DFT results

rev-vdW-DF2 predicts that the band of the rock of SiH3 bonded to Sn (2 modes per cell) at the reacting site after the step SiH4(g) → SiH3* + H* (at the two atoms of one dimer (bare Si and bare Sn)) on pristine Si(001)(2×1) (cell area 2.4 nm²) (remark: the product may have lower forms) has an intensity-weighted mean harmonic frequency of 457 1/cm. rev-vdW-DF2 gives the band of the umbrella of CH3 bonded to N (3 modes per cell) at the reacting site after the step O-H* + Hf(NEtMe)4 → O-Hf(NEtMe)3* + HNEtMe on Q³ α-cristobalite SiO2(101) surface (4.9 SiOH nm⁻²) (cell area 1.6 nm²) (remark: such values missed their lab check in r2SCAN+rVV10; the product may have lower forms) an intensity-weighted mean harmonic frequency of 1397 1/cm.